Calculated properties

## hexagonal MoP, (11-20) face, 6.4 Å film
vdW-DF-C09 results
electronic density of states near the Fermi level (within about 0.2 eV): 0.756 states/eV per atom

## MgPt2Al, (001) film, about 10 Å thick (on the ordered crystal's own axes)
r²SCAN results
remark: doubtful
electronic density of states near the Fermi level (within about 0.2 eV): 0.376 states/eV per atom

## Heusler Co2FeGe (space group Fm-3m, No. 225), (110) face, 4.1 Å film
PBE results
remark: doubtful
electronic density of states near the Fermi level (within about 0.2 eV): 0.989 states/eV per atom

## TaHfS2Se2 (space group P2/m, No. 10), freestanding sheet, 2 layers
LDA results
electronic density of states near the Fermi level (within about 0.2 eV): 0.367 states/eV per atom

## TaTiGe2Si2 (space group F222, No. 22)
PBEsol results
electronic density of states near the Fermi level (within about 0.2 eV): 0.290 states/eV per atom

## AlAg (space group R-3m, No. 166), (11-20) face, 8.8 Å film
PBEsol results
electronic density of states near the Fermi level (within about 0.2 eV): 0.412 states/eV per atom

## B19 IrW (space group Pmma, No. 51), (100) face, 4.4 Å film
PBEsol results
electronic density of states near the Fermi level (within about 0.2 eV): 0.862 states/eV per atom

## MoNiP2 (space group P6_3/mmc, No. 194), (10-10) face, 8.7 Å film
r²SCAN results
electronic density of states near the Fermi level (within about 0.2 eV): 0.491 states/eV per atom

## Co2Cu (space group P-3m1), (10-10) surface, 10.7 Å film
PBE results
electronic density of states near the Fermi level (within about 0.2 eV): 0.853 states/eV per atom
spin polarization near EF: -62.21 %
maximum local spin moment: 1.864 μ_B

## Ti2O, (10-11) film, about 11 Å thick
PBE results
electronic density of states near the Fermi level (within about 0.2 eV): 0.589 states/eV per atom

## PdCoSi2 (space group P2_1, No. 4), (100) face, 4.6 Å film
r²SCAN results
electronic density of states near the Fermi level (within about 0.2 eV): 0.521 states/eV per atom

## AlCoMnSi (space group F-43m, No. 216), (110) face, 5.9 Å film
PBEsol results
remark: doubtful
electronic density of states near the Fermi level (within about 0.2 eV): 1.409 states/eV per atom